First-principles data

formula & symmetry & functional & ΔE_f [eV/atom] & experimental value \\
\hline
CrBr3 & R-3 & rev-vdW-DF2 & -0.79 & formation enthalpy = -432.6 kJ/mol (298.15 K) \\